Calculated properties

Crystal, Space group, Case, Theory, Remark, Result
surface step Co(CO)4* + O* → Co(CO)3* + CO2* on the (0001) face of cobalt, -, -, optB88-vdW//rev-vdW-DF2, this method puts whole depositions too far uphill; a ligand is bound by another atom than usual, ΔE_rxn (species adsorbed separately) 1.00 eV
the product complex of the gas-phase ligand exchange Cu(iPr-amd) + SiCl4 → CuCl + SiCl3N(C(CH3)(NCH(CH3)2))(CH(CH3)2), -, "singlet; iPr-amd: N,N'-diisopropylacetamidinate", PBE0-D3(BJ)//ωB97X-D3(BJ), not checked against measurements, relative enthalpy ΔH at 298 K (isolated reactants taken as zero) -206.6 kJ mol⁻¹
Si2Cl6(ads) → 2 SiCl3(ads) on CoSi2(111) (Si-terminated) with a preadsorbed Si coverage of 16.1 nm⁻², -, 1.12 nm² surface supercell, rev-vdW-DF2, "this method missed its lab check on clean surfaces' barriers; a lower path, on which other bonds change too, may exist; only an estimate, as no saddle converged", forward activation barrier from the adsorbed reactant 1.38 eV; apparent activation energy relative to the gas-phase reactant 0.90 eV
β-gallium(III) oxide, -, "Al-Zn pair (Al_Ga–Zn_Ga), q = 0, S = 1/2, 4-fold and 6-fold coordinated Ga sites with mean O–Ga distances of 1.84 and 2.00 Å, approximate C1 symmetry", HSE, -, integrated spin density summed over all Al sites -0.01 electrons; integrated spin density summed over all Ga sites -0.02 electrons; integrated spin density summed over all O sites 1.02 electrons; integrated spin density summed over all Zn sites 0.00 electrons
V_O+H near the SiO2/4H-SiC polar-face interfaces, -, "3.1 Å into a-SiO2 from interface 1, SiO2/4H-SiC(0001) (Si face)", HISS, one site in one model; shallow levels aren't counted; the passivant doesn't stay bonded at the defect; its rebonding leaves an atom further out short of a bond, stable charge state q at E_F = E_V (4H-SiC) 3 e; defect charge state with the Fermi level at the conduction band edge of 4H-SiC -1 e
"Si-H cleavage, SiH2(GeH3)-H cluster for SiGe, F⁻ with NH4⁺, aqueous", -, "associative mechanism, 3 additional explicit waters, preformed etchant complex at 1 mol/L", B3LYP-D4/C-PCM, this method missed its lab check, Gibbs free energy at 25 °C of the upper point relative to the lower point (points taken from the ωB97M-V barrier) 110.3 kJ mol⁻¹
Al3Sc (scandium trialuminide), Pm-3m, "unsupported 1.3-nm-thick nanosheet with (110) faces, made, 9 atomic planes, Al termination on each side, ordered N adsorption on the top surface at 4.2 atoms nm⁻², [1-10] transport at 300 K", PBEsol on rescaled r2SCAN geometries, not checked against measurements, Sharvin conductance per unit width with E_F shifted by -0.2 eV 4.28 G₀/nm; Sharvin conductance per unit width with E_F shifted by -0.1 eV 4.68 G₀/nm; Sharvin conductance per unit width with E_F shifted by +0.1 eV 4.94 G₀/nm; Sharvin conductance per unit width with E_F shifted by +0.2 eV 4.95 G₀/nm
"thermal ALD of Rh on Rh(111) from [RhCl(CO)2]2, then H2O", -, "doses: 10 Pa for 2 s then 100 Pa for 10 s, with 5 s purges", a mean-field microkinetic model on RPBE//rev-vdW-DF2 (worse than guessing on published processes), "this model missed its lab check; the model has no sink for the precursor's carbon, so any that stays limits growth; no growth of Rh; that may be false, as this functional puts deposition too far uphill", net per-cycle Rh growth at 100 °C 0.00 atoms/nm²
ZnInGaO4 (indium gallium zinc oxide), R3m, "substitutional Sr impurity at the Zn site, ordered host, 1×10²⁰ defects per cm³ in charge state 0", PBEsol (partly with r2SCAN force constants) + T-matrix and Boltzmann transport, "the same calculation in r2SCAN missed its lab check; the real, disordered material conducts heat much less well", "average phonon-defect relaxation rate 1/τ at 0.5 THz, mass mismatch only 0.00069 ns⁻¹; average phonon-defect relaxation rate 1/τ at 1 THz, mass mismatch only 0.013 ns⁻¹; average phonon-defect relaxation rate 1/τ at 1.5 THz, mass mismatch only 0.084 ns⁻¹; average phonon-defect relaxation rate 1/τ at 2 THz, mass mismatch only 0.43 ns⁻¹; average phonon-defect relaxation rate 1/τ at 3 THz, mass mismatch only 7.1 ns⁻¹; average phonon-defect relaxation rate 1/τ at 4 THz, mass mismatch only 14 ns⁻¹"
Ta, Im-3m, "randomly placed Rh atoms on Ta sites, 12.0 per 100 lattice sites", r2SCAN on PBEsol geometries, -, rough proportion of the projected density of states (PDOS) at the Fermi energy due to tantalum 92 %; rough proportion of the projected density of states (PDOS) at the Fermi energy due to rhodium 8 %
bare β-Si3N4(0001), -, "reaction SiH3* → SiH2* + H* (further dissociation; following SiH3(NiPr2) → SiH3* + NiPr2*; the grafted Si is bonded to one N of the surface), 1.50 nm² surface cell", rev-vdW-DF2//r2SCAN+rVV10, not checked against measurements, "reaction energy 0.19 eV; reaction energy (to the product, at the best site found) -1.06 eV"
otherwise uncovered (10-10) surface of InN, -, "reaction NH3(g) + H* → NH2* + H2(g) (exchange with a surface group; the molecule's H atom bonds to the surface group's H atom, and the rest of the molecule stays on the surface) at a surface In atom, surface cell area 1.61 nm²", HSE06-D3(BJ)//r2SCAN+rVV10, not checked against measurements; a lower path may exist, activation energy from the adsorbed state 1.81 eV; E_TS − E(separated reactants) 0.28 eV; reverse reaction barrier relative to the adsorbed product state 0.59 eV
"SiO2 (amorphous, 4.1 surface OH per nm²)", -, "surface O atom (bonded to Si, and to Sb of the adsorbate; 0.3 Å below the adsorbate-free surface's top heavy atom; one of 2 alike) beside the adsorbed product of the step O-H* + O-Sb(OEt)2* → (O)2Sb(OEt)* + EtOH (earlier: Sb(OEt)3 binds at O-H and loses OEt as EtOH), adsorbate coverage of 0.69 per nm²", HSE06 ΔSCF on r2SCAN+rVV10 geometries, "its lab check passed, but had no case like this; one small patch, and a learned potential made the glass; the surface is metastable, as it has a lower form; the product may have lower forms; less sure, as electrons probably drifted into a level that the hole pulls down", "O 1s core-level binding energy (CLBE, from the surface's pre-adsorption vacuum level, aligned to one measured peak) 537.12 eV; O 1s binding energy shift relative to the substrate peak -1.05 eV"
individual tungsten atom adsorbed on the (110) surface of copper under an equibiaxial compressive strain of 1.5%, -, -, r2SCAN+rVV10, "this method missed its lab check on metal adatoms; one such structure, met by chance", free-atom-referenced adsorption energy once the atom has entered or restructured the surface -4.809 eV
"hydroxylated α-Al2O3(1-102), with 4.1 terminal OH and 4.1 bridging OH per nm²", -, "surface O atom (bonded to 2 H and Al; donating an H bond to F, donating an H bond to O; 0.1 Å above the adsorbate-free surface's top heavy atom) beside reacted HF (split into F (on Al) and H (on O)), coverage 0.82 per nm²", r2SCAN on r2SCAN+rVV10 geometries, other products may be lower, atoms-in-molecules (AIM) charge on O in the ground state -1.48 e; q_Bader(O) with the core hole (hole charge included) -0.95 e
4H-silicon carbide, -, "Mg-vacancy pair (Mg_Si–V_C), 4H polytype, charge -2, on the C site with 4 Si at 1.88 to 1.90 Å and the Si site with 4 C at 1.88 to 1.89 Å, atom: C with 3 Si at 1.81 to 1.82 Å and 1 Mg at 2.10 Å, 2.1 Å from the defect", PBEsol ΔSCF on r2SCAN geometries, such values missed their lab check, C 1s XPS chemical shift vs. the equivalent site in the defect-free crystal -1.85 eV; C 1s XPS chemical shift vs. the mean of all carbon sites in the defect-free crystal -1.87 eV
gaseous SnH3(SH), -, name: trihydrido(sulfanyl)tin, G0W0@ωB97X-D3(BJ)//ωB97X-D3(BJ), -, "binding energy of occupied level 1, counted from the highest, with levels of like energy grouped 9.8 eV"
individual tungsten adatom on the surface of monolayer 1T-HfSe2, -, -, rev-vdW-DF2, the same calculation in r2SCAN+rVV10 missed its lab check on barriers, adatom migration barrier for hopping in the most favorable direction 0.954 eV
ordered Hf0.5Zr0.5O2, Pc, "missing Hf atom, N↑ − N↓ equivalent to 1 μB at q = -1 and 0 μB at q = -2", DD-r2SCAN, -, (−/2−) thermodynamic transition level above the valence band edge 2.25 eV; (−/2−) thermodynamic transition level below the conduction band edge 4.09 eV
Si (silicon), Fd-3m, "Hf interstitial at the perfect 60° dislocation, Burgers vector 1/2⟨110⟩, line along ⟨110⟩, glide plane (111), core structure: glide set, with a 5/7 ring and its core atoms paired along the line, one defect per 15.4 Å of line", r²SCAN, this method missed its lab check; the clean dislocation would itself be charged, "segregation energy to the dislocation for charge state +1, sign chosen so that positive means attraction 1.39 eV"
diamond(001)-2×1 with the rest of the surface covered by H, -, "reaction BH2* → BH* + H* (decomposition of an adsorbed fragment; the group's H moves to a surface C atom that is bonded to its site) at the two atoms of one dimer (C-BH2 and bare C), surface cell area 1.01 nm²", ωB97M-V//r2SCAN+rVV10 with a CCSD(T) cluster correction, r2SCAN+rVV10 missed its lab check on barriers; other bonds change too; the surface rearranged as it relaxed, energy barrier of the reverse step 0.96 eV
initially unpassivated ruthenium (10-10) surface with fluorine adsorbed to an areal density of 8.7 atoms/nm², -, "removal of one surface atom as RuF4(g), surface unit cell of 0.92 nm²", r2SCAN+rVV10, not checked against measurements; an upper bound; its electronic state is in doubt; r2SCAN+rVV10's magnetism here may be an artefact, "lowest-energy removal cost among the sites examined, any ligands taken off the surface 7.08 eV"
In-Ga-O in the amorphous phase (In:Ga at. ratio 1:2), -, "O atom (bonded to 1 In and 2 Ga; 3.48 Å from the defect) at an O vacancy (charge +2; the missing O was bonded to 2 In and 1 Ga; nearest metals Ga at 2.0 Å, In at 2.1 Å, In at 2.5 Å, In at 3.0 Å and In at 3.2 Å)", r²SCAN, such values missed their lab check; a learned potential made the glass, oxygen-17 quadrupolar coupling C_Q 6.22 MHz; asymmetry η_Q of the quadrupole coupling tensor 0.27
o-Hf0.5Zr0.5O2 layer with a TiN(111) electrode on each side, -, "Ti atom (bonded to 2 O at 1.97 to 2.21 Å, 3 N at 1.99 to 2.10 Å and 1 F at 2.22 Å; bonded to the added F; in the electrode's outer plane that the polarization points towards) at interstitial F (1.1 Å outside the electrode's outer plane that the polarization points towards) in a stack", PBEsol ΔSCF on r2SCAN geometries, atoms' shifts narrowly missed their lab check; one small model of the interface; the stack's own moments are left out, Ti 2p core-level shift relative to the same atom in the defect-free structure 0.12 eV; ΔE_B^initial(Ti 2p) vs. the same atom without the defect 0.17 eV; final-state relaxation contribution to the Ti 2p BE shift vs. the same atom with no defect -0.05 eV